formula & symmetry & functional & average nearest-neighbor distance for astatine atoms [Å] & average nearest-neighbor distance for bromine atoms [Å] \\
\hline
Hg2AtBr3 & Cm & r²SCAN+D3(BJ) & 2.719 & 2.504 \\